| Formula | Case | Theory | Remark | Passivation reaction energy (negative if exothermic) exchanging atoms with grey As and Si (Fermi level at mid-gap of Si) [eV] |
|---|---|---|---|---|
| SiO2 on Si(001) (model 3) | Si dangling bond (backed by three Si, a centre of the Pb family) with As in place of the Si near the interface, 0.9 Å into the Si from interface 1 | HSE | one site in one model; not checked against measurements | -1.54 |